formula, space group, case, method, remark, formation energy [eV]
In3As2Sb, No. 25, "neutral antimony on the indium site (site 3 of 4), 24-atom supercell, referenced to the pure elements", BLYP, doubtful: it includes the strain energy of another functional's geometry, 1.63